K2MgGeSe4 [I-42m] by r²SCAN+rVV10 => valence-band separation Ev1 − Ev2 0.00 eV
thortveitite-type Zn2V2O7 by r²SCAN => valence-band separation Ev1 − Ev2 0.28 eV
NaInSnS4 [I-4, #82] by r²SCAN+rVV10 => valence-band separation Ev1 − Ev2 0.18 eV
TlHSO4 [P2_1/m, #11] by r²SCAN => valence-band separation Ev1 − Ev2 0.00 eV
Sr2P6O17 [P2_1, #4] by r²SCAN => valence-band separation Ev1 − Ev2 0.00 eV
BaZrN2 [P4/nmm, #129] by r²SCAN => valence-band separation Ev1 − Ev2 0.00 eV
Na5LaW4O16 [I4_1/a, #88] by r²SCAN => valence-band separation Ev1 − Ev2 0.00 eV
BaMoTeO5F2 [P21/c] by r²SCAN => valence-band separation Ev1 − Ev2 0.16 eV